Within r2SCAN, ScIn2Sn (I4/mmm) (no spin) is found to have a formation energy from the elements of -0.36 eV/atom.
MgVH4 (R-3m, No. 166) was studied in PBE, where its bulk modulus B0 equals 89 GPa.
Within r²SCAN+rVV10, GdBiO4 (I41/a, No. 88) is found to have an average volume per atom of 13.4 Å^3/atom.
CsNaFe2O4 (Pma2) was studied in r2SCAN, where its formation energy from the elements equals -1.75 eV/atom.
Tl4CdTe3 (Iba2) was studied in HSE06, where its calculated electronic band gap equals 0.61 eV.
CaO2 (Pa-3, No. 205) was studied in HSE06, where its calculated minimum direct band gap equals 5.73 eV.
Within r²SCAN+U, LiMnRe3O12 (R3, No. 146) is found to have an average volume per atom of 19.6 Å^3/atom.
FeRhPtCu (P4mm, No. 99) was studied in r2SCAN, where its bulk modulus B0 equals 215 GPa.